ordered In<sub>0.5</sub>Ga<sub>0.5</sub>S (P-6m2) by SevenNet-l3i5+D3(BJ) (machine-learned potential) -> lowest zone-centre optic mode frequency (negative when imaginary) 17.02 1/cm
scandium titanium nitride Sc<sub>3</sub>TiN<sub>4</sub> (Pm-3m), -1.5% biaxial strain in the (110) plane by DFT (PBE) -> E<sub>strained</sub> − E<sub>unstrained</sub> 7.989 meV/atom, average of the two in-plane principal stresses (tension taken as positive) -7.803 GPa